DFT results

Mo2CoB2 [Immm], (110)-oriented single crystal, current direction [1-11], completely diffuse boundary scattering at the surfaces by r2SCAN + a Boltzmann size-effect model (remark: not checked against measurements; its bulk resistivity comes from a calculation that missed its lab check) → thin-film resistivity at 295 K (5 nm thick) 35.4 μΩ cm, thin-film resistivity at 295 K (10 nm thick) 29.2 μΩ cm, thin-film resistivity at 295 K (20 nm thick) 26.1 μΩ cm
reaction Ni(iPr-amd)* → Ni* + iPr-amd* on Ni/Si-terminated NiSi(111), iPr-amd: N,N'-diisopropylacetamidinate by rev-vdW-DF2 (remark: DFT didn't follow the whole path) → Ni-N distance in the transition state (breaking bond) 2.53 Å, magnitude of the transition state's imaginary frequency (rigid slab) 86 cm-1, net Bader charge on the adsorbate in the transition state -0.96 e, zero-point correction to the forward barrier -0.04 eV
gas-phase dissociative electron attachment e⁻ + Bi(NMe2)3 → Bi(NMe2)2 + NMe2⁻ by r2SCAN-D4//ωB97X-D3(BJ) (remark: not checked against measurements) → thermochemical threshold energy at 0 K 1.32 eV
α-cristobalite SiO2(101) surface with 4.9 single silanol groups per nm², band of the Si-O stretch of O bonded to Hf and Si (mixed with the Hf-O stretch of O bonded to Hf and Si; one mode per cell) at the reacting site before the step Hf-O-H* + HfCl4 → Hf-O-HfCl3* + HCl (earlier: HfCl4 binds at O-H and loses Cl as HCl, then H2O replaces the grafted group's Cl with OH, releasing HCl (three times)), supercell cross-section 1.6 nm² by rev-vdW-DF2 (remark: not checked against measurements) → infrared intensity (per cell, field normal to the surface) 420 km/mol
the reactant complex of the gas-phase protolysis TiBr4 + CH3CH(CH3)OH → Ti(CH3CH(CH3)O)Br3 + HBr, singlet by PBE0-D3(BJ)//ωB97X-D3(BJ) (remark: not checked against measurements) → enthalpy at 298 K relative to the separated reactants -51.1 kJ/mol
B3-type GaN with cation-site occupancies of 16.7% Ca and 16.7% Ti, zero pressure, one Ga32Ca8Ti8N48 SQS by DFT-LDA (remark: not checked against measurements) → lattice constant a 4.584 Å
0°-aligned BN bilayer undergoing interlayer slip from Ab-Bc to Ab-Ca stacking, biaxial strain ε = +2%, site order: bottom to top, uppercase = anion by r2SCAN+rVV10 (remark: not checked against measurements) → peak interlayer shear stress 297 MPa, 2D elastic constant C11 of one layer 267.4 N/m, 2D elastic constant C12 of one layer 42.7 N/m
Si-I, V_{Si}-S_{Si}, charge -1, spin 1/2, about Cs symmetry, nucleus: Si with 4 Si at 2.37 to 2.43 Å, 2.43 Å from the atom with the most spin, mean of 2 alike by DD-PBE0 on HSE06 geometries (remark: sensitive to the k-mesh) → net spin on the atom (in its Voronoi cell) 0.064 electrons
beta-Si3N4, Sn_{Si} center, charge -1, spin 1/2, about Cs symmetry, nucleus: N with 3 Si at 1.74 to 1.77 Å, 3.03 Å from the atom with the most spin by PBEsol on HSE06 geometries (remark: this charge is never the stable one) → isotropic ¹⁴N hyperfine coupling a 2.48 MHz, axial ¹⁴N hyperfine coupling b (A∥ = a + 2b) 0.99 MHz, quadrupole coupling eQVzz/h of ¹⁴N -2.27 MHz, net spin on the atom (in its Voronoi cell) 0.042 electrons
aqueous-phase attack of the HF2⁻ ion that cleaves the Si–N bond of Si(NH2)(OH)2-NH2 (a cluster representing silicon nitride), with 3 extra explicit water molecules and 1 M etchant, via an associative route by LC-ωPBE-D3(BJ)/SMD//B3LYP-D4 (remark: this method missed its lab check; the change with temperature is unreliable; ωB97M-V's Si-N barriers are far below those from measured etch rates) → log10 of the Eyring rate per bond in s⁻¹ (80 °C, 1 mol/L of etchant) 5.1
NiAl [Pm-3m], W migration by the vacancy mechanism, on Al's site, paired with a vacancy of Al by r2SCAN meta-GGA → Bader charge of W (at the transition state) 0.74 e, magnetic moment of W (at the transition state) 0.0 μB, relaxation volume (at the transition state) -0.6 Å³, shortest W-Ni distance (at the transition state) 2.37 Å
amorphous InGaZnO4 (cooled at 3 K/ps), O atom (bonded to 2 In, 1 Ga and 1 Zn; 2.70 Å from the defect) at an O vacancy holding two H (charge 0; as two H on metals; the missing O was bonded to 1 In, 1 Ga and 1 Zn; nearest metals Zn at 2.1 Å, In at 2.1 Å, Zn at 2.7 Å, Ga at 3.0 Å and Ga at 3.1 Å) by LAK on r2SCAN geometries (remark: such values missed their lab check; a learned potential made the glass) → quadrupole coupling C_Q of ¹⁷O 4.40 MHz
aqueous-phase attack of the OH⁻ ion that cleaves the Si–N bond of SiF3-N(SiH3)2 (a cluster representing silicon nitride), with 3 extra explicit water molecules and 1 M etchant, via an associative route by LC-ωPBE-D3(BJ)/SMD//B3LYP-D4 (remark: this method missed its lab check; the change with temperature is unreliable; ωB97M-V's Si-N barriers are far below those from measured etch rates) → log10 of the Eyring rate per bond in s⁻¹ (80 °C, 1 mol/L of etchant) 0.9
scission of AlCl3I* into AlCl3* and I* on γ-TiAl(110) terminated by Al by harmonic transition-state theory on optB88-vdW//rev-vdW-DF2 (remark: the same calculation in rev-vdW-DF2 missed its lab check on barriers) → log10 of the forward rate constant in s⁻¹ (200 °C) 4.1, log10 of the forward rate constant in s⁻¹ (300 °C) 5.6, log10 of the forward rate constant in s⁻¹ (400 °C) 6.5, log10 of the backward rate constant in s⁻¹ (300 °C, per site at unit coverages) 0.8
Mo3Al [Pm-3n], O_{i} center, preferred site, O chemical potential from O2(g) by r2SCAN+rVV10 on rescaled r2SCAN geometries (remark: not checked against measurements) → solution energy (without zero-point energy) -0.13 eV, solution energy (with zero-point energy from r2SCAN) -0.07 eV
gaseous Rh(C2H4)2Cp, 10 Pa mixed with 100 Pa of N2 by unimolecular rate theory on CCSD(T)//PBE0-D3(BJ) (remark: the same calculation in ωB97M-V missed its lab check on main-group rates) → log10 of an upper bound on the total one-step unimolecular decomposition rate in s⁻¹ (100 °C) -6.0, log10 of an upper bound on the total one-step unimolecular decomposition rate in s⁻¹ (200 °C) -0.9, log10 of an upper bound on the total one-step unimolecular decomposition rate in s⁻¹ (300 °C) 2.4, log10 of an upper bound on the total one-step unimolecular decomposition rate in s⁻¹ (400 °C) 4.7, temperature at which an upper bound on the total one-step unimolecular decomposition rate reaches 0.01 s⁻¹ 175 °C
a-Ga2O3, Ga atom (neighbours O at 1.82, 1.90, 1.99, 2.00 and 2.01 Å; nearest metal Ga at 2.89 Å; 2.43 Å from the defect) at interstitial H (charge +1; as a hydroxyl; nearest metals Ga at 2.4 Å, Ga at 2.5 Å, Ga at 2.6 Å, Ga at 2.6 Å and Ga at 2.7 Å) by r2SCAN meta-GGA (remark: such values missed their lab check; a learned potential made the glass) → quadrupole coupling C_Q of ⁷¹Ga -13.5 MHz, field-gradient asymmetry η 0.41
an isolated pair of neutral Ti and Cd atoms, lowest electronic state found, spin-unrestricted by scalar-relativistic r2SCAN → expectation value of S² (1.3 Å apart) 6.03, expectation value of S² (1.4 Å apart) 6.03, expectation value of S² (1.5 Å apart) 6.01, expectation value of S² (1.6 Å apart) 6.01, expectation value of S² (1.8 Å apart) 6.01, expectation value of S² (2 Å apart) 6.01
Mo2N(001) slab (β phase, Mo/N termination) with Mo(NH3)(CO)3 adsorbed by rev-vdW-DF2 → Mo-O bond length within the adsorbate 2.15 Å, Mo-N bond length within the adsorbate 2.23 Å
gaseous PhCHO, name: benzaldehyde by PBE0-D3(BJ)//ωB97X-D3(BJ) → vertical ionization energy 9.46 eV, adiabatic ionization energy 9.35 eV
Σ57 (445)[1-10] symmetric tilt grain boundary in CsCl-type RuAl by r2SCAN meta-GGA → shortest Al-Al distance 2.59 Å, shortest Al-Ru distance 2.27 Å, shortest Ru-Ru distance 2.32 Å
hydrogen-terminated (100) surface of Si0.5Ge0.5 (2×1 reconstruction, one H per dimer atom), reaction Si-H* + HfCl4 → Si-HfCl3* + HCl (ligand exchange on a hydrogen-ended surface), periodic surface cell, 1.22 nm² by transition-state theory on ωB97M-V//r2SCAN+rVV10 (remark: not checked against measurements; one random arrangement of the alloy; the products lie above the transition state) → log10 of the rate of crossing the barrier in s⁻¹ (from the gas at 1 Torr, per free site, 100 °C) -15.4, log10 of the rate of crossing the barrier in s⁻¹ (from the gas at 1 Torr, per free site, 200 °C) -11.7, log10 of the rate of crossing the barrier in s⁻¹ (from the gas at 1 Torr, per free site, 300 °C) -9.3, log10 of the rate of crossing the barrier in s⁻¹ (from the gas at 1 Torr, per free site, 400 °C) -7.6, log10 of the rate constant of crossing the barrier in s⁻¹ (from the adsorbed state, 100 °C) -10.7, log10 of the rate constant of crossing the barrier in s⁻¹ (from the adsorbed state, 200 °C) -5.6
CH2OH* → HCHO* + H* on Rh(211) by optB88-vdW//rev-vdW-DF2 (remark: the same calculation in rev-vdW-DF2 missed its lab check) → activation barrier from the adsorbed reactant 0.61 eV
HfO2 [P2_1/c], baddeleyite, a < b < c, β = 100°, uniaxial tensile stress along [100] by RPBE → true tensile stress (at 1% tensile strain) 2.39 GPa, true tensile stress (at 2.5% tensile strain) 6.01 GPa, true tensile stress (at 5% tensile strain) 11.9 GPa, true tensile stress (at 6.2% tensile strain) 14.6 GPa, true tensile stress (at 7.5% tensile strain) 17.2 GPa, true tensile stress (at 8.1% tensile strain) 18.2 GPa
isolated neutral Cu–Pb diatomic system, for the lowest-energy unrestricted determinant found by scalar-relativistic LDA (remark: unlike r2SCAN's) → net number of unpaired spins (1.5 Å apart) 1
HF on NH-covered TiN(111) (θ = 1 ML NH, next-layer N sites), molecular adsorption, coverage 1.08 nm⁻² by r2SCAN+rVV10 (remark: an idealized termination) → deformation energy of the surface 0.15 eV, deformation energy of the adsorbate 0.05 eV, interaction energy of the deformed adsorbate and surface -0.70 eV, nonlocal dispersion term of the adsorption energy -0.09 eV, zero-point energy change on adsorption 0.07 eV, highest harmonic wavenumber of the adsorbate 3241 cm-1
Co(NH3)2(OH)(H2O)3⁺ (aq), octahedral, S = 3/2 by ωB97M-V/SMD//B3LYP-D4 with no outer waters → intrinsic atomic orbital charge on Co 1.37 e, mean intrinsic atomic orbital charge per ammonia ligand 0.11 e, intrinsic atomic orbital charge on the hydroxide ligand -0.80 e, mean intrinsic atomic orbital charge per water ligand 0.07 e, intrinsic atomic orbital charge on the most positive H 0.427 e, spin population on Co 2.76
CH3(ads) on CoAl(110), mixed Al–Co termination, cell cross-section 0.91 nm^2 by RPBE//rev-vdW-DF2 (remark: not checked against measurements; a forced packing, past saturation) → mean adsorption energy per adsorbate (negative if bound) (13.2 per nm²) -0.41 eV
wurtzite AlN containing 16.7 at.% lanthanum relative to total cations, (0001)-oriented film at -2% biaxial strain, single Al40La8N48 special quasirandom structure by r2SCAN meta-GGA (remark: not checked against measurements) → lattice constant a 3.186 Å, lattice constant c 5.269 Å
P42/nmc tetragonal HfO2, Ca on 3.12% of cation sites, compensating O vacancies on 1.56% of O sites, coherent with the (001) plane of the polar phase at -1% biaxial strain, in its own most stable orientation, one SQS supercell (Hf31CaO63) by r2SCAN+rVV10 → mean Bader charge of Ca 1.58 e, mean Bader charge of Hf 2.73 e, mean Bader charge of O -1.37 e
isolated neutral Ge–In diatomic system, lowest-energy electronic state found by scalar-relativistic r2SCAN → highest occupied orbital energy (0.8 Å apart) -3.63 eV, highest occupied orbital energy (0.9 Å apart) -6.83 eV, highest occupied orbital energy (1 Å apart) -6.32 eV, highest occupied orbital energy (1.1 Å apart) -6.20 eV, highest occupied orbital energy (1.2 Å apart) -5.92 eV, highest occupied orbital energy (1.3 Å apart) -5.69 eV
an isolated pair of neutral Ca and Sc atoms, lowest electronic state found, relative to the separate atoms by scalar-relativistic r2SCAN (remark: not checked against measurements) → interaction energy (0.2 Å apart) 8120.9 eV, interaction energy (0.25 Å apart) 5183.1 eV, interaction energy (0.3 Å apart) 3411.8 eV, interaction energy (0.35 Å apart) 2337.4 eV, interaction energy (0.4 Å apart) 1651.4 eV, interaction energy (0.45 Å apart) 1198.4 eV